Task: estimate the r²SCAN result for amorphous indium niobium oxide (In:Nb = 5:1 in atomic ratio) with interstitial hydrogen (remark: a learned potential made the glass; probably too shallow; leaves out levels buried in the valence band).
Answer: inter-site standard deviation of the occupied Kohn-Sham eigenvalue of H, charge -1 0.11 eV